formula  symmetry  system  method  AMSET-calculated electron mobility μ_e at 600 K [cm²/(V s)]  electron drift mobility along the second-best axis at T = 600 K from AMSET [cm²/(V s)]  relative contribution of polar optical phonons to electron scattering in the pure crystal at 600 K [%]  polar optical phonon scattering rate of electrons in the pure crystal at 600 K [per ps]  AMSET electron mobility at n = 10²¹ cm⁻³ and 600 K [cm²/(V s)]  AMSET-predicted electronic conductivity at 10²¹ electrons/cm³ and 600 K [S/cm]
Ba2TiSnO6  #225  temperature: 600, bands: hse06, carriers: electrons, doping: 21  AMSET (r²SCAN's bands fitted to HSE06's, with spin-orbit coupling)  6  6  96  255.2  14  2304